Compound & Symmetry & Functional & Remark & Energy of mixing from Sc2S3 and Y2S3 in the P-3m1 structure [meV/atom] \\
\hline
monoclinic Y₃ScS₆ & Cm, #8 & DFT (LDA) & doubtful: it includes the strain energy of another functional's geometry & 12.57 \\